First-principles data

Q: What does DFT (LDA) give for Ag1 Au3 (Pmm2)?
A: The electronic density of states near the Fermi level (within about 0.4 eV) is 0.281 states/eV per atom.

Task: estimate the DFT (r2SCAN) result for a slab model of the (110) surface of Al2 Nb1 Rh1 (about 8 Å thick (on the ordered crystal's own axes), with Co for the outermost Al).
Answer: electronic density of states near the Fermi level (within about 0.2 eV) 0.750 states/eV per atom, spin polarization near EF 0.04 % and largest on-site spin moment 2.046 μB

Task: estimate the MN15-L result for a bromine atom occupying a selenium lattice site (Br_Se) in Ag2 Al1 B1 Se4 (I-4) (1 in 16).
Answer: total spin moment ms of the cell 1 μB and largest on-site spin moment 0.203 μB

Task: estimate the hybrid DFT (HSE06) result for the (100) surface of Ba2 Ir1 O4 (I4/mmm) (8.0 Å film).
Answer: electronic density of states near the Fermi level (within about 0.2 eV) 0.242 states/eV per atom

Task: estimate the PBE0 result for a sulfur atom occupying an oxygen lattice site (S_O) (next to 2 Ge and 1 Sn) in ordered Sn0.5Ge0.5O2 (Cmmm) (1 in 16).
Answer: computed maximum gap around the Fermi energy 2.418 eV and computed electronic gap between occupied and empty levels 2.418 eV

Task: estimate the BLYP result for the (10-10) surface of Sr3AuIn3Ge2 (P-62m) (6.5 Å film).
Answer: electronic density of states near the Fermi level (within about 0.2 eV) 1.017 states/eV per atom

Task: estimate the SG4 result for Ni4 Sc1 Ti7 (Cm) (close pair).
Answer: electronic density of states near the Fermi level (within about 0.4 eV) 1.367 states/eV per atom

Task: estimate the DFT (r2SCAN) result for the (110) surface of Cd1 Hg2 Se2 Te1 (Cmc2_1) (6.6 Å film).
Answer: E_vac − E_CBM 4.12 eV

Q: What does hybrid DFT (HSE06) give for the (11-20) surface of FeCoNi2 (P-3m1) (4.9 Å film) (remark: doubtful: the run may have ended in a false, metastable or unconverged electronic or spin state)?
A: The work function is 4.19 eV.

Task: estimate the DFT-PBEsol result for the (010) surface of Y2Hf2N3 (C2/m) (8.4 Å film).
Answer: work function 3.01 eV

Task: estimate the DFT (r2SCAN) result for a phosphorus atom occupying a selenium lattice site (P_Se) in ordered Cd0.125Zn0.875S0.875Se0.125 (P3m1) (1 in 4).
Answer: ΔE_sub 1.68 eV

Q: What does HSE12 give for the (100) surface of As2 Ba1 Fe1 Rh1 (I-4m2) (6.0 Å film)?
A: The total magnetic moment per atom is 0.52 μ_B/atom.

Task: estimate the DFT (r2SCAN) result for a slab model of the (110) surface of Co2 Si1 Ti1 (about 8 Å thick, with Rh for the outermost Co) (remark: doubtful).
Answer: electronic density of states near the Fermi level (within about 0.2 eV) 0.419 states/eV per atom and largest on-site spin moment 1.158 μB

Q: What does DFT-PBEsol give for a neutral missing palladium atom (V_Pd) (site 2 of 5) in Ag1 Hf3 Pd12 (P4/mmm) (32-atom cell, from the pure elements)?
A: The E_f is 1.59 eV.

Task: estimate the DFT-PBEsol result for a neutral missing oxygen atom (V_O) (site 3 of 3) in Li2 Mn1 O6 Te1 (C2) (30-atom cell, from the pure elements).
Answer: E_f 2.23 eV

Task: estimate the SCAN+rVV10 result for a neutral missing tellurium atom (V_Te) (site 1 of 3) in Ge6 S1 Se2 Te3 (P1) (24-atom cell, from the pure elements) (remark: doubtful: it includes the strain energy of another functional's geometry).
Answer: E_f 2.33 eV